Within DFT-r2SCAN, MgPt3 (I4/mmm) is found to have a permittivity at 633 nm (ε1) of -6.9 and a permittivity at 633 nm (ε2) of 28.
Within DFT-r2SCAN, TaNbC2 (R3m) is found to have a permittivity at 633 nm (ε1) of 9.6 and a permittivity at 633 nm (ε2) of 33.
Within DFT-r2SCAN, Ti7As2S2 (Imm2) is found to have a permittivity at 633 nm (ε1) of 0.70 and a permittivity at 633 nm (ε2) of 22.
Ca2PdZn (P21/m) was studied in DFT-r2SCAN, where its permittivity at 633 nm (ε1) equals -8.8 and its permittivity at 633 nm (ε2) equals 13.